Simulation summary

## gas-phase ligand exchange Rh(C2H4)2(acac) + SiH3N(CH3)2 → Rh(N(CH3)2)(C2H4)2 + SiH3OC(CH3)(CHC(CH3)(O)), acac: acetylacetonate
ωB97X-D3(BJ) results
Rh-N distance (new bond, first product): 1.92 Å
Mayer bond order (MBO) of the newly formed Rh–N bond in the first product: 0.73
Hirshfeld charge of Rh in the first product: 0.37 e